First-principles data

We ran r2SCAN on ScTi3Ru4 [Pmmm, No. 47] and found that its states at the Fermi level per eV per atom of its element (Sc 3d) is 0.14, its states at the Fermi level per eV per atom of its element (Ti 3d) is 0.23 and its states at the Fermi level per eV per atom of its element (Ru 4d) is 0.13.